| crystal | symmetry | system | method | result | experiment |
|---|---|---|---|---|---|
| Cd2HgSeTe2 | P3m1 | (11-20) surface, 9.0 Å film | DFT (PBEsol) | theoretical minimum vertical band gap 0.961 eV | - |
| Ge2BiSbTe5 | Cm, no. 8 | - | DFT (PBEsol) | cell volume per atom 30.7 Å³/atom | - |
| cubic indium(III) nitride | - | (110) facet, 7.1 Å thick film | DFT-LDA | theoretical minimum vertical band gap 0.648 eV | bulk InN (zincblende, F-43m): band gap 0.61 eV (direct) |
| hexagonal perovskite cesium magnesium trichloride | - | (11-20) facet, 7.4 Å thick film | PET-OMAD-S (machine-learned potential) | γ_surf 0.14 J/m2 | - |
| indium gallium aluminum oxide (InGaAl2O6) | R3, no. 146 | - | revPBE+D3(BJ) | theoretical largest energy gap near the Fermi level 3.081 eV; theoretical energy separation between the highest filled and lowest empty states 3.081 eV | - |
| titanium vanadium oxide (TiVO4) | I-4m2, no. 119 | (100) facet, 3.8 Å thick film | r2SCAN meta-GGA | electron affinity (EA) 4.71 eV | - |
| InAlO3 | Cm | - | DFT (PBEsol) | average bond length from In to its 4 closest atoms 2.085 angstrom | - |
| Cd2HgZn3Te6 | P3m1 | neutral Te-on-Zn antisite (site 1 of 3), 36-atom cell, from the pure elements | PET-OMat-S (machine-learned potential) | defect formation energy 2.25 eV | - |